With r2SCAN+D3(BJ), we obtain for CdI2-type zirconium ditelluride (+3% uniaxial strain along [1-100]) (remark: without LO-TO splitting) a highest Γ-point phonon frequency of 212 cm-1.
Calculations on HfGe2 [Cmcm] with r2SCAN+SOC yield a N(E) within ~0.2 eV of EF of 0.263 states/eV per atom.
Calculations on HfPtAl [P6₃/mmc, #194] (on the lattice of TiPtAl) with SevenNet-0 (machine-learned potential) (remark: without LO-TO splitting) yield a highest Γ-point phonon frequency of 358 cm-1.
With r2SCAN, we obtain for Sc3In2GaN6 [P2/m] a K0 of 202 GPa.
Calculations on Mg₂CdZnSe₂S₂ [Amm2, #38] with HSE06 yield a cell volume per atom of 24.3 A^3/atom.
Calculations on YSi₂ (yttrium disilicide) [I4/mmm, #139] with HSE06 yield a formation energy from the elements of -0.25 eV/atom.
With r2SCAN+D3(BJ), we obtain for BiSbAlS₄Br [Cm, #8] (-1.6% biaxial strain in the (001) plane) a lowest optical phonon frequency at Γ (imaginary shown as negative) of 53.93 cm-1.
Calculations on Ta₃Zr₅ [P4/mmm, #123] with PBEsol yield a lowest optical phonon frequency at Γ (imaginary shown as negative) of 42.64 cm-1.
With HSE06+D3(BJ), we obtain for VTaCSe₂ [P3m1, #156] (+1.5% biaxial strain in the (11-20) plane) a cell volume per atom of 15.2 A^3/atom.
Calculations on Mg₂BC₂ [I4/mmm, #139] with HSE12 yield a cell volume per atom of 11.5 A^3/atom.
Calculations on K₂PF₅ [I4mm, #107] with DD-RSH-CAM yield a theoretical lowest direct band-gap energy E_dir of 9.695 eV.
With r2SCAN, we obtain for LaLu₃O₆ [Pmn2₁, #31] (+2% biaxial strain in the (100) plane) (remark: without LO-TO splitting) a highest Γ-point phonon frequency of 587 cm-1.
With PBEsol, we obtain for P₂Se₃ (diphosphorus triselenide) [P2₁/m, #11] a polycrystalline shear modulus in the Voigt-Reuss-Hill approximation of 19.22 GPa, a Young's modulus (Voigt–Reuss–Hill average) of 45.50 GPa, a Poisson's ratio νH in the Hill approximation of 0.183, an aggregate compressional wave velocity VP of 3.285 km/s, a vt (polycrystal) of 2.046 km/s and a Debye temperature from elastic constants of 241.0 K.
With LDA, we obtain for Cd₂MnI₂Cl₄ [C2/m, #12] a net spin moment of 0.56 μ_B/atom.
With LMBJ, we obtain for Mg₂ScTaO₆ [R3, #146] (remark: doubtful) a hole eff. mass (directional harmonic avg.) of 2.795 m_e.
Calculations on Ag₂MgGeTe₄ [I-42m, #121] (on the lattice of K2MgGeTe4) with LDA yield a N(E) within ~0.2 eV of EF of 0.129 states/eV per atom.
With PET-MAD-S 1.6 (machine-learned potential), we obtain for Hf₂ZrTaN₄ [Pmm2, #25] a polycrystalline shear modulus in the Voigt-Reuss-Hill approximation of 181.6 GPa, a Young's modulus (Voigt–Reuss–Hill average) of 431.5 GPa, a Poisson's ratio νH in the Hill approximation of 0.188, an aggregate compressional wave velocity VP of 6.146 km/s, a vt (polycrystal) of 3.809 km/s and a Debye temperature from elastic constants of 556.2 K.
With r2SCAN, we obtain for Hf₂NbMo₃ [R-3m, #166] a N(E) within ~0.2 eV of EF of 0.554 states/eV per atom, a directionally averaged bare plasma frequency of 4.764 eV, an in-plane Drude plasma frequency of 4.893 eV, an intraband plasma energy for polarisation parallel to the c axis of 4.496 eV, a ρ0λ averaged over transport directions of 12.91 10⁻¹⁶ Ω m² and an in-plane ρ0 × λ (⊥ c) of 12.31 10⁻¹⁶ Ω m².
Calculations on RuO₂ (ruthenium dioxide) [P4₂/mnm, #136] with PBEsol+DMFT yield a maximum dynamically screened moment of a d shell in the paramagnetic state of 0.678 μB, a largest unscreened (instantaneous) d-shell local moment of 1.668 μB and a ratio of the quasiparticle effective mass to the band mass of 1.717.
Calculations on K₂TlTaSe₄ [I-42m, #121] (-3.6% biaxial strain in the (001) plane) with PET-OMat-S (machine-learned potential) yield a cell volume per atom of 31.5 A^3/atom.
With PBEsol+DMFT, we obtain for FeMnNi [I4mm, #107] (on the lattice of FePdNi) a maximum dynamically screened moment of a d shell in the paramagnetic state of 3.312 μB and a largest unscreened (instantaneous) d-shell local moment of 3.527 μB.
With r2SCAN, we obtain for GaAl₃AsSb₃ [P3m1, #156] (-1.2% uniaxial strain along [0001]) a cell volume per atom of 27.6 A^3/atom.
With r2SCAN, we obtain for Co3NiCu8 [P-3m1] a lowest optical phonon frequency at Γ (imaginary shown as negative) of 98.24 cm-1.
With PBE0-1/3, we obtain for Co₄As₄SeS₃ [R3, #146] a cell volume per atom of 14.6 A^3/atom.